{"formula": "EuY₂O₄", "sg": "Fd3̄m, cubic", "xc": "Boltzmann equation in r2SCAN", "remark": "without scattering by spins", "r2SCAN Boltzmann-transport lattice thermal conductivity anisotropy (highest/lowest direction) at 300 K": 1.00, "lowest principal lattice thermal conductivity at 300 K from the phonon Boltzmann equation with r2SCAN force constants [W/(m K)]": 14.53, "mean κ_lat at T = 300 K obtained by solving the phonon Boltzmann equation with r2SCAN force constants [W/(m K)]": 14.53, "isotropically averaged lattice contribution to the thermal conductivity for a crystallite size of 20 nm at 300 K (DFT, r2SCAN) [W/(m K)]": 4.01}
{"formula": "Cd₂ZnSe₂S", "sg": "Cmc2₁, orthorhombic", "xc": "Boltzmann equation in r2SCAN", "r2SCAN Boltzmann-transport lattice thermal conductivity anisotropy (highest/lowest direction) at 300 K": 1.10, "lowest principal lattice thermal conductivity at 300 K from the phonon Boltzmann equation with r2SCAN force constants [W/(m K)]": 5.18, "mean phonon Γ/ω (r2SCAN, 300 K) [%]": 2.0, "mean κ_lat at T = 300 K obtained by solving the phonon Boltzmann equation with r2SCAN force constants [W/(m K)]": 5.50}
{"formula": "spinel magnesium orthogermanate", "xc": "Boltzmann equation in r2SCAN", "r2SCAN Boltzmann-transport lattice thermal conductivity anisotropy (highest/lowest direction) at 300 K": 1.00, "lowest principal lattice thermal conductivity at 300 K from the phonon Boltzmann equation with r2SCAN force constants [W/(m K)]": 34.25, "mean phonon Γ/ω (r2SCAN, 300 K) [%]": 0.8, "mean κ_lat at T = 300 K obtained by solving the phonon Boltzmann equation with r2SCAN force constants [W/(m K)]": 34.25}
{"formula": "Cd₃MnTe₄", "sg": "Pmm2, orthorhombic", "xc": "Boltzmann equation in r2SCAN", "remark": "without scattering by spins", "r2SCAN Boltzmann-transport lattice thermal conductivity anisotropy (highest/lowest direction) at 300 K": 1.11, "lowest principal lattice thermal conductivity at 300 K from the phonon Boltzmann equation with r2SCAN force constants [W/(m K)]": 4.54, "average lattice thermal conductivity at 300 K (r2SCAN) [W/(m K)]": 4.73}
{"formula": "zincblende indium monoarsenide", "measured": "thermal conductivity = 26 W/(m K) (zincblende, 298 K)", "xc": "Boltzmann equation in r2SCAN+rVV10", "r2SCAN Boltzmann-transport lattice thermal conductivity anisotropy (highest/lowest direction) at 300 K": 1.00, "lowest principal lattice thermal conductivity at 300 K from the phonon Boltzmann equation with r2SCAN force constants [W/(m K)]": 26.81, "mean phonon Γ/ω (r2SCAN+vdW, 300 K) [%]": 1.0, "mean κ_lat at T = 300 K obtained by solving the phonon Boltzmann equation with r2SCAN force constants [W/(m K)]": 26.81}
{"formula": "YMoN₂", "sg": "Pnma, orthorhombic", "xc": "Boltzmann equation in r2SCAN", "remark": "without scattering by electrons; metallic, and in good metals electrons carry most of the heat; the lattice part leaves out scattering by electrons, so may be too high", "r2SCAN Boltzmann-transport lattice thermal conductivity anisotropy (highest/lowest direction) at 300 K": 1.77, "lowest principal lattice thermal conductivity at 300 K from the phonon Boltzmann equation with r2SCAN force constants [W/(m K)]": 18.65, "average lattice thermal conductivity at 300 K (r2SCAN) [W/(m K)]": 24.28}
{"formula": "GaAl₂As₃", "sg": "Cc, monoclinic", "xc": "Boltzmann equation in r2SCAN", "r2SCAN Boltzmann-transport lattice thermal conductivity anisotropy (highest/lowest direction) at 300 K": 1.13, "lowest principal lattice thermal conductivity at 300 K from the phonon Boltzmann equation with r2SCAN force constants [W/(m K)]": 37.68, "⟨Γ/ω⟩ (phonon BTE, r2SCAN, 300 K) [%]": 0.33, "mean κ_lat at T = 300 K obtained by solving the phonon Boltzmann equation with r2SCAN force constants [W/(m K)]": 40.77, "isotropically averaged lattice contribution to the thermal conductivity for a crystallite size of 20 nm at 300 K (DFT, r2SCAN) [W/(m K)]": 4.98}
{"formula": "MgV2O5", "sg": "Cmcm", "xc": "Boltzmann equation in r2SCAN", "remark": "without scattering by spins", "r2SCAN Boltzmann-transport lattice thermal conductivity anisotropy (highest/lowest direction) at 300 K": 1.46, "lowest principal lattice thermal conductivity at 300 K from the phonon Boltzmann equation with r2SCAN force constants [W/(m K)]": 4.76, "average lattice thermal conductivity at 300 K (r2SCAN) [W/(m K)]": 6.2}
{"formula": "TiSn₉O₂₀", "sg": "C2/m, monoclinic", "xc": "Boltzmann equation in r2SCAN+rVV10", "r2SCAN Boltzmann-transport lattice thermal conductivity anisotropy (highest/lowest direction) at 300 K": 1.38, "lowest principal lattice thermal conductivity at 300 K from the phonon Boltzmann equation with r2SCAN force constants [W/(m K)]": 20.73, "⟨Γ/ω⟩ (phonon BTE, r2SCAN, 300 K) [%]": 0.93, "average lattice thermal conductivity at 300 K (r2SCAN+rVV10) [W/(m K)]": 24.61}
{"formula": "Mg3P2", "sg": "P42/nmc", "xc": "Boltzmann equation in r2SCAN+rVV10", "r2SCAN Boltzmann-transport lattice thermal conductivity anisotropy (highest/lowest direction) at 300 K": 1.06, "lowest principal lattice thermal conductivity at 300 K from the phonon Boltzmann equation with r2SCAN force constants [W/(m K)]": 4.81, "mean phonon Γ/ω (r2SCAN+vdW, 300 K) [%]": 1.6, "mean κ_lat at T = 300 K obtained by solving the phonon Boltzmann equation with r2SCAN force constants [W/(m K)]": 4.99}
{"formula": "CaAsP₂", "sg": "P1̄, triclinic", "xc": "Boltzmann equation in r2SCAN", "remark": "without scattering by electrons", "r2SCAN Boltzmann-transport lattice thermal conductivity anisotropy (highest/lowest direction) at 300 K": 1.81, "lowest principal lattice thermal conductivity at 300 K from the phonon Boltzmann equation with r2SCAN force constants [W/(m K)]": 2.85, "average lattice thermal conductivity at 300 K (r2SCAN) [W/(m K)]": 4.1}
{"formula": "ordered Mg₀.₂Zn₀.₈S", "sg": "P3m1, trigonal", "xc": "Boltzmann equation in r2SCAN", "r2SCAN Boltzmann-transport lattice thermal conductivity anisotropy (highest/lowest direction) at 300 K": 1.76, "lowest principal lattice thermal conductivity at 300 K from the phonon Boltzmann equation with r2SCAN force constants [W/(m K)]": 13.07, "⟨Γ/ω⟩ (phonon BTE, r2SCAN, 300 K) [%]": 1.66, "mean κ_lat at T = 300 K obtained by solving the phonon Boltzmann equation with r2SCAN force constants [W/(m K)]": 19.66, "isotropically averaged lattice contribution to the thermal conductivity for a crystallite size of 20 nm at 300 K (DFT, r2SCAN) [W/(m K)]": 3.45}
{"formula": "zincblende thallium phosphide", "xc": "Boltzmann equation in r2SCAN", "remark": "without scattering by electrons; metallic, and in good metals electrons carry most of the heat; the lattice part leaves out scattering by electrons, so may be too high", "r2SCAN Boltzmann-transport lattice thermal conductivity anisotropy (highest/lowest direction) at 300 K": 1.00, "lowest principal lattice thermal conductivity at 300 K from the phonon Boltzmann equation with r2SCAN force constants [W/(m K)]": 21.59, "average lattice thermal conductivity at 300 K (r2SCAN) [W/(m K)]": 21.59}
{"formula": "HgSnAs₂", "sg": "I4̄2d, tetragonal", "xc": "Boltzmann equation in r2SCAN", "remark": "without scattering by electrons", "r2SCAN Boltzmann-transport lattice thermal conductivity anisotropy (highest/lowest direction) at 300 K": 1.08, "lowest principal lattice thermal conductivity at 300 K from the phonon Boltzmann equation with r2SCAN force constants [W/(m K)]": 1.03, "mean κ_lat at T = 300 K obtained by solving the phonon Boltzmann equation with r2SCAN force constants [W/(m K)]": 1.06}
{"formula": "Mg₂ZnS₃", "sg": "Cc, monoclinic", "xc": "Boltzmann equation in r2SCAN+rVV10", "r2SCAN Boltzmann-transport lattice thermal conductivity anisotropy (highest/lowest direction) at 300 K": 1.20, "lowest principal lattice thermal conductivity at 300 K from the phonon Boltzmann equation with r2SCAN force constants [W/(m K)]": 11.56, "⟨Γ/ω⟩ (phonon BTE, r2SCAN, 300 K) [%]": 0.91, "mean κ_lat at T = 300 K obtained by solving the phonon Boltzmann equation with r2SCAN force constants [W/(m K)]": 12.75}
{"formula": "Sc3CrO6", "sg": "R-3", "xc": "Boltzmann equation in r2SCAN", "remark": "without scattering by spins", "r2SCAN Boltzmann-transport lattice thermal conductivity anisotropy (highest/lowest direction) at 300 K": 1.13, "lowest principal lattice thermal conductivity at 300 K from the phonon Boltzmann equation with r2SCAN force constants [W/(m K)]": 17.35, "average lattice thermal conductivity at 300 K (r2SCAN) [W/(m K)]": 18.8}
{"formula": "stannite Cu2ZnSiTe4", "sg": "I-42m", "xc": "Boltzmann equation in r2SCAN+rVV10", "r2SCAN Boltzmann-transport lattice thermal conductivity anisotropy (highest/lowest direction) at 300 K": 1.24, "lowest principal lattice thermal conductivity at 300 K from the phonon Boltzmann equation with r2SCAN force constants [W/(m K)]": 8.02, "mean phonon Γ/ω (r2SCAN+vdW, 300 K) [%]": 1.1, "mean κ_lat at T = 300 K obtained by solving the phonon Boltzmann equation with r2SCAN force constants [W/(m K)]": 9.29}
{"formula": "Cu₂BeSnSe₄", "sg": "I4̄, tetragonal", "xc": "Boltzmann equation in r2SCAN", "r2SCAN Boltzmann-transport lattice thermal conductivity anisotropy (highest/lowest direction) at 300 K": 1.03, "lowest principal lattice thermal conductivity at 300 K from the phonon Boltzmann equation with r2SCAN force constants [W/(m K)]": 6.25, "mean phonon Γ/ω (r2SCAN, 300 K) [%]": 1.9, "mean κ_lat at T = 300 K obtained by solving the phonon Boltzmann equation with r2SCAN force constants [W/(m K)]": 6.31}
{"formula": "chromium(III) tantalate", "sg": "I4₁md, tetragonal", "xc": "Boltzmann equation in r2SCAN", "remark": "without scattering by spins", "r2SCAN Boltzmann-transport lattice thermal conductivity anisotropy (highest/lowest direction) at 300 K": 1.15, "lowest principal lattice thermal conductivity at 300 K from the phonon Boltzmann equation with r2SCAN force constants [W/(m K)]": 14.69, "mean κ_lat at T = 300 K obtained by solving the phonon Boltzmann equation with r2SCAN force constants [W/(m K)]": 15.42}
{"formula": "Cu₆CdFe₂Sn₃S₁₂", "sg": "I4̄, tetragonal", "xc": "Boltzmann equation in r2SCAN", "remark": "without scattering by spins", "r2SCAN Boltzmann-transport lattice thermal conductivity anisotropy (highest/lowest direction) at 300 K": 1.22, "lowest principal lattice thermal conductivity at 300 K from the phonon Boltzmann equation with r2SCAN force constants [W/(m K)]": 4.57, "average lattice thermal conductivity at 300 K (r2SCAN) [W/(m K)]": 5.24}
{"formula": "ordered Mg₀.₈Cd₀.₂Te", "sg": "P3m1, trigonal", "xc": "Boltzmann equation in r2SCAN+rVV10", "r2SCAN Boltzmann-transport lattice thermal conductivity anisotropy (highest/lowest direction) at 300 K": 1.68, "lowest principal lattice thermal conductivity at 300 K from the phonon Boltzmann equation with r2SCAN force constants [W/(m K)]": 3.95, "⟨Γ/ω⟩ (phonon BTE, r2SCAN, 300 K) [%]": 1.20, "mean κ_lat at T = 300 K obtained by solving the phonon Boltzmann equation with r2SCAN force constants [W/(m K)]": 5.74}
{"formula": "Tm₂SnTe", "sg": "I4₁/amd, tetragonal", "xc": "Boltzmann equation in r2SCAN+rVV10", "remark": "without scattering by electrons; metallic, and in good metals electrons carry most of the heat; the lattice part leaves out scattering by electrons, so may be too high", "r2SCAN Boltzmann-transport lattice thermal conductivity anisotropy (highest/lowest direction) at 300 K": 1.58, "lowest principal lattice thermal conductivity at 300 K from the phonon Boltzmann equation with r2SCAN force constants [W/(m K)]": 11.24, "average lattice thermal conductivity at 300 K (r2SCAN+rVV10) [W/(m K)]": 15.6}
{"formula": "CsSmMnSe₃", "sg": "Cmcm, orthorhombic", "xc": "Boltzmann equation in r2SCAN+rVV10", "remark": "without scattering by spins", "r2SCAN Boltzmann-transport lattice thermal conductivity anisotropy (highest/lowest direction) at 300 K": 3.41, "lowest principal lattice thermal conductivity at 300 K from the phonon Boltzmann equation with r2SCAN force constants [W/(m K)]": 0.66, "average lattice thermal conductivity at 300 K (r2SCAN+rVV10) [W/(m K)]": 1.41}
{"formula": "CuGa₂AsTe₂", "sg": "I4̄m2, tetragonal", "xc": "Boltzmann equation in r2SCAN", "r2SCAN Boltzmann-transport lattice thermal conductivity anisotropy (highest/lowest direction) at 300 K": 1.68, "lowest principal lattice thermal conductivity at 300 K from the phonon Boltzmann equation with r2SCAN force constants [W/(m K)]": 9.12, "mean phonon Γ/ω (r2SCAN, 300 K) [%]": 0.7, "mean κ_lat at T = 300 K obtained by solving the phonon Boltzmann equation with r2SCAN force constants [W/(m K)]": 13.26}
{"formula": "CdWN₂", "sg": "P6₃/mmc, hexagonal", "xc": "Boltzmann equation in r2SCAN", "remark": "without scattering by electrons; metallic, and in good metals electrons carry most of the heat; the lattice part leaves out scattering by electrons, so may be too high", "r2SCAN Boltzmann-transport lattice thermal conductivity anisotropy (highest/lowest direction) at 300 K": 2.79, "lowest principal lattice thermal conductivity at 300 K from the phonon Boltzmann equation with r2SCAN force constants [W/(m K)]": 22.72, "mean κ_lat at T = 300 K obtained by solving the phonon Boltzmann equation with r2SCAN force constants [W/(m K)]": 49.83, "isotropically averaged lattice contribution to the thermal conductivity for a crystallite size of 50 nm at 300 K (DFT, r2SCAN) [W/(m K)]": 19.4}
{"formula": "AgGaTe2", "sg": "I-42d", "measured": "thermal conductivity = 1 W/(m K) (chalcopyrite, 300 K)", "xc": "Boltzmann equation in r2SCAN", "r2SCAN Boltzmann-transport lattice thermal conductivity anisotropy (highest/lowest direction) at 300 K": 1.02, "lowest principal lattice thermal conductivity at 300 K from the phonon Boltzmann equation with r2SCAN force constants [W/(m K)]": 1.69, "mean phonon Γ/ω (r2SCAN, 300 K) [%]": 3.1, "mean κ_lat at T = 300 K obtained by solving the phonon Boltzmann equation with r2SCAN force constants [W/(m K)]": 1.70}
{"formula": "Cu₂SiTe₃", "sg": "Cc, monoclinic", "xc": "Boltzmann equation in r2SCAN", "r2SCAN Boltzmann-transport lattice thermal conductivity anisotropy (highest/lowest direction) at 300 K": 1.02, "lowest principal lattice thermal conductivity at 300 K from the phonon Boltzmann equation with r2SCAN force constants [W/(m K)]": 6.21, "⟨Γ/ω⟩ (phonon BTE, r2SCAN, 300 K) [%]": 1.32, "mean κ_lat at T = 300 K obtained by solving the phonon Boltzmann equation with r2SCAN force constants [W/(m K)]": 6.26}
{"formula": "Mg₅ZnO₆", "sg": "C2/m, monoclinic", "xc": "Boltzmann equation in r2SCAN", "r2SCAN Boltzmann-transport lattice thermal conductivity anisotropy (highest/lowest direction) at 300 K": 1.11, "lowest principal lattice thermal conductivity at 300 K from the phonon Boltzmann equation with r2SCAN force constants [W/(m K)]": 17.41, "⟨Γ/ω⟩ (phonon BTE, r2SCAN, 300 K) [%]": 1.24, "mean κ_lat at T = 300 K obtained by solving the phonon Boltzmann equation with r2SCAN force constants [W/(m K)]": 18.16}
{"formula": "Mg₃MnTe₄", "sg": "P4̄m2, tetragonal", "xc": "Boltzmann equation in r2SCAN", "remark": "without scattering by spins", "r2SCAN Boltzmann-transport lattice thermal conductivity anisotropy (highest/lowest direction) at 300 K": 1.02, "lowest principal lattice thermal conductivity at 300 K from the phonon Boltzmann equation with r2SCAN force constants [W/(m K)]": 12.02, "average lattice thermal conductivity at 300 K (r2SCAN) [W/(m K)]": 12.2}
{"formula": "BiMoO₄", "sg": "Cmcm, orthorhombic", "xc": "Boltzmann equation in r2SCAN", "remark": "without scattering by electrons; metallic, and in good metals electrons carry most of the heat; the lattice part leaves out scattering by electrons, so may be too high", "r2SCAN Boltzmann-transport lattice thermal conductivity anisotropy (highest/lowest direction) at 300 K": 2.91, "lattice thermal conductivity along the least conductive direction at 300 K (r2SCAN) [W/(m K)]": 2.46, "mean κ_lat at T = 300 K obtained by solving the phonon Boltzmann equation with r2SCAN force constants [W/(m K)]": 4.29}
{"formula": "MgMnTe2", "sg": "P-4m2", "xc": "Boltzmann equation in r2SCAN+rVV10", "remark": "without scattering by spins", "r2SCAN Boltzmann-transport lattice thermal conductivity anisotropy (highest/lowest direction) at 300 K": 1.05, "lowest principal lattice thermal conductivity at 300 K from the phonon Boltzmann equation with r2SCAN force constants [W/(m K)]": 10.12, "average lattice thermal conductivity at 300 K (r2SCAN+rVV10) [W/(m K)]": 10.27}
{"formula": "Ba₂W₂N₅", "sg": "C2/m, monoclinic", "xc": "Boltzmann equation in r2SCAN", "remark": "without scattering by spins", "r2SCAN Boltzmann-transport lattice thermal conductivity anisotropy (highest/lowest direction) at 300 K": 1.41, "lowest principal lattice thermal conductivity at 300 K from the phonon Boltzmann equation with r2SCAN force constants [W/(m K)]": 1.98, "average lattice thermal conductivity at 300 K (r2SCAN) [W/(m K)]": 2.36}